First-principles data

formula	space group	case	functional	remark	result
indium phosphide	-	Pt_In, in its lowest form at each charge	HSE06	the spin is unsure	relaxation volume in charge state 0 -13.3 Å³; formation energy sensitivity to equibiaxial tensile strain in the (001) plane for the defect with charge 0, ∂E_form/∂ε 53 meV/%; strain coefficient of the formation energy for uniaxial stress along [110], tension positive, charge state q = 0 26 meV/%
β-silicon nitride	P63/m, no. 176	Al_Si–B_Si complex, in its lowest form at each charge	DD-r2SCAN	not checked against measurements	trace of the relaxation volume tensor for q = -1, E_F at the VBM -1.9 Å³; relaxation volume ΔV_rel of the -1 charge state, Fermi energy at the conduction band edge -4.2 Å³
monoclinic hafnia	-	La_Hf–W_Hf complex, in its lowest form at each charge	HSE06	not checked against measurements	trace of the relaxation volume tensor for q = +1, E_F at the VBM 9.1 Å³; relaxation volume ΔV_rel of the +1 charge state, Fermi energy at the conduction band edge 9.2 Å³; change in formation energy per unit tensile biaxial strain in the (001) plane for charge state +1 with the Fermi level at the valence band maximum -125 meV/%; ∂E_form/∂ε for [100] uniaxial loading with free lateral relaxation, tensile strain positive, charge +1, Fermi energy at the VBM -31 meV/%
alpha-quartz SiO2	P3221	B on Si's site next to Zr on Si's site, in its lowest form at each charge	HSE06	not checked against measurements	relaxation volume in charge state 0 7.6 Å³